Calculated properties

Q: What does CHGNet 0.3.0 (machine-learned potential) give for Si2CGe (Cm, #8) ((010) in-plane biaxial strain of -1%) (remark: doubtful: it relaxed to a cell whose proportions differ from the given one's by over 8%)?
A: The strain energy is 2.228 meV/atom and the average in-plane normal stress (+ tensile, − compressive) is -2.276 GPa.

Q: What does PBEsol give for ordered In0.5Ga0.5Te (I4/mcm, #140) (uniaxial strain ε = +2.4% along [001])?
A: The strain energy is 2.992 meV/atom and the σ_uniaxial (tensile > 0) is 1.254 GPa.

Task: estimate the r²SCAN result for Ni3Sn2Bi2 (C2/m, #12) ((010) in-plane biaxial strain of -2%).
Answer: strain energy 6.764 meV/atom and average in-plane normal stress (+ tensile, − compressive) -3.018 GPa

Task: estimate the CHGNet 0.3.0 (machine-learned potential) result for antifluorite K2ReBr6 (Fm-3m) (+2.4% biaxial strain in the (001) plane, other dimensions held) (remark: not the ground state).
Answer: strain energy 1.848 meV/atom and average in-plane normal stress (+ tensile, − compressive) 0.358 GPa

Task: estimate the PBEsol result for mohite (Cu2SnS3) ((100) in-plane biaxial strain of +0.8%).
Answer: strain energy 0.963 meV/atom and average in-plane normal stress (+ tensile, − compressive) 1.128 GPa

Task: estimate the PET-MAD-S 1.6 (machine-learned potential) result for wurtzite GaP ((11-20) in-plane biaxial strain of +4.5%, no out-of-plane cell relaxation).
Answer: strain energy 46.10 meV/atom and average in-plane normal stress (+ tensile, − compressive) 7.403 GPa

Task: estimate the PBE+D3(BJ) result for Sb8Te9 (R-3m, #166) (uniaxial strain ε = +2% along [11-20]).
Answer: strain energy 1.918 meV/atom and σ_uniaxial (tensile > 0) 0.991 GPa

Task: estimate the PBEsol result for CdZnTi2O6 (R3) (-1% biaxial strain in the (0001) plane).
Answer: strain energy 2.805 meV/atom and average in-plane normal stress (+ tensile, − compressive) -3.837 GPa